Computed values

1. monoclinic ordered Hf<sub>0.5</sub>Zr<sub>0.5</sub>Ta<sub>2</sub>MoC<sub>3</sub> (space group Pm, monoclinic), (010) biaxial strain, ε<sub>∥</sub> = +1.5%, ε<sub>⊥</sub> = 0: DFT-HSE06 near-Fermi-level density of states (DOS, window half-width ≈ 0.4 eV) 0.178 states/eV per atom, E(ε) − E(0) 11.74 meV per atom, average in-plane normal stress (+ tensile, − compressive) 9.872 GPa
2. monoclinic GaAs<sub>5</sub> (space group Cc, monoclinic), at 4 gigapascals: LDA+SOC near-Fermi-level density of states (DOS, window half-width ≈ 0.4 eV) 0.334 states/eV per atom